{"compound": "initially bare amorphous HfO2, then modified (added HCl: 10.0 per nm²)", "system": "recoil ejection of HCl from the surface, kick along the outward normal to the group HCl as a whole, which has no covalent bonds to the surface and whose Cl lies 1.31 Å below the highest atom, 1.19 nm² cell at 0 K, one trajectory after a recoil of 0.4014 eV", "method": "r²SCAN molecular dynamics", "remark": "may be off, as the trajectory didn't conserve energy well; a learned potential made the glass", "kinetic energy of the HCl along the normal (at 355.3 fs) [eV]": 0.09, "kinetic energy of the HCl along the normal (at 434.8 fs) [eV]": 0.06}